ZnO(101̄0)-supported Bi_3 (clean surface, wurtzite phase), lowest-energy 2D structure, lying flat / r²SCAN+rVV10 / smallest Bi-Bi separation within the cluster 2.96 Å / distance to the nearest surface O atom 2.20 Å / cluster charge by Bader (QTAIM) partitioning 0.73 e / net Hirshfeld spin moment of the cluster 0.5 μB / adhesion energy from a single-point free-cluster reference at the supported geometry (positive if bound) 3.07 eV